Simulation summary

[r2SCAN] Ca-Cd compound CaCd3 [Pm-3m]: unit cell dimension a = 4.614 angstrom